La4Cu2O [I4/mmm] by DFT (PBEsol) (remark: without LO-TO splitting) => highest Γ-point phonon frequency 354 1/cm